According to PET-OMAD-S (machine-learned potential), a sheet of NiPS3 (nickel phosphorus trisulfide) has a lowest zone-center optical phonon frequency (negative if imaginary) of 71.37 cm-1.